First-principles data

HSE12 run on Pb₃S₂Se (I4/mmm) finished: calculated smallest direct gap = 0.974 eV
r²SCAN run on SrAu₅ (P6/mmm), on the lattice of SrPt5 finished: mean distance to the nearest neighbour = 2.764 Å, mean distance from the Au site to its first shell of neighbours = 2.700 Å
PET-OMAD-S (machine-learned potential) run on Pb₃ZnSTe₃ (R3m) finished: shear modulus (Hill average) = 13.05 GPa, Young's modulus (Hill average) = 35.83 GPa, elastic constant C11 = 57.33 GPa, elastic constant C12 = 42.53 GPa, elastic constant C13 = 38.07 GPa, elastic constant C33 = 70.62 GPa
HSE06 run on calcium peroxide (Cmcm) finished: calculated smallest direct gap = 5.049 eV
HSE06 run on AgAlSiO4 (I-4) finished: calculated band gap = 3.98 eV
HSE03 run on Hf₂Nb₃V₃S₁₂ (P1) finished: volume = 20.4 Å³/atom
rMS-RPBEl run on SrSWO₆ (P3) finished: hole mass (harmonic mean over directions) = 4.454 m_e
HSE06 run on CoAgCu₃ (R3m) finished: calculated band gap = 0.00 eV
r²SCAN+D3(BJ)-ATM run on Ba₃Br₅Cl (Amm2) finished: mean electronic relative permittivity = 3.413, long-wavelength refractive index (mean over directions) = 1.847
PBEsol run on RhPt₂Mg₃ (P4/mmm) finished: formation energy = -0.68 eV/atom
r²SCAN+D3(BJ) run on sulfuryl chloride (Fdd2), at 6 GPa finished: lowest optical phonon at the zone centre (negative if imaginary) = -70.52 cm⁻¹
HSE06 run on Ca2CoPt3 (R-3m) (remark: not the ground state) finished: bulk modulus = 119 GPa
r²SCAN+SOC run on WMoGeSi3 (Cm) (remark: doubtful: it includes the strain energy of another functional's geometry) finished: formation energy = -0.26 eV/atom
PET-OMAD-S (machine-learned potential) run on Sc3InN4 (C2/m) finished: volume = 11.5 Å³/atom
GAM run on RuCuAl₂ (Cmmm) finished: density of states within about 0.2 eV of the Fermi level = 0.392 states/eV per atom
r²SCAN run on Hf2RhNi (P4/mmm) (remark: without LO-TO splitting) finished: highest zone-center phonon frequency = 170 cm-1
HSE06 run on BaEu₄Y (P4/mmm) (remark: doubtful: it relaxed to a cell whose proportions differ from the given one's by over 8%) finished: lowest optical phonon at the zone centre (negative if imaginary) = 29.34 cm⁻¹
r²SCAN run on Li₂LaAlO₄ (I4̄2m) finished: lowest optical phonon at the zone centre (negative if imaginary) = 179.1 cm⁻¹, mean electronic relative permittivity = 3.538, long-wavelength refractive index (mean over directions) = 1.881, birefringence (extraordinary less ordinary index) = 0.037
sX-LDA run on gallium arsenate (C222₁) finished: calculated band gap = 5.33 eV
r²SCAN run on Ti2MoSn (P4/mmm) finished: phonon-limited resistivity at 300 K = 33.6 μΩ cm
r²SCAN run on Sr₃Ga₂SnGe (Imm2) finished: lowest optical phonon at the zone centre (negative if imaginary) = 54.36 cm⁻¹
PBEsol run on VTi₂SiC₄ (P3m1), -0.5% uniaxial strain along [11-20] finished: volume = 11.7 Å³/atom
r²SCAN+rVV10 run on Sc₂TiMnAu₈ (I4/mmm) finished: calculated band gap = 0.00 eV
r²SCAN run on YBiO₃ (R3c) finished: formation energy = -2.54 eV/atom
r²SCAN+D3(BJ) run on TaVWRu (P4mm) finished: density of states within about 0.2 eV of the Fermi level = 0.415 states/eV per atom, mean Fermi velocity = 3.612 10⁵ m/s
GAM run on VRh (Cmmm) (remark: without LO-TO splitting) finished: highest zone-center phonon frequency = 294 cm-1
LDA run on HfVN₂ (P6̄) (remark: doubtful: it includes the strain energy of another functional's geometry) finished: formation energy = -1.81 eV/atom
r²SCAN+rVV10 run on MgTiRuIr (F4̄3m) finished: density of states within about 0.2 eV of the Fermi level = 0.650 states/eV per atom, mean Fermi velocity = 4.724 10⁵ m/s
rVV10 run on ZrGeS₃Te (P3m1), on the lattice of ZrSnS3Te (remark: without LO-TO splitting) finished: highest zone-center phonon frequency = 305 cm-1
PET-OMat-S (machine-learned potential) run on ordered In₀.₅Ga₀.₂₅Al₀.₂₅Sb (Pm) finished: volume = 33.3 Å³/atom
PBEsol run on ZrAl (P4/mmm) finished: phonon-limited resistivity at 300 K = 19.9 μΩ cm; vs experimental value: ZrAl (Cmcm): resistivity = 105 μΩ cm (293 K)
r²SCANh+SOC run on ordered Mg₀.₂₅Zn₀.₇₅Se₀.₅Te₀.₅ (P3m1), at 8 GPa finished: calculated band gap = 1.83 eV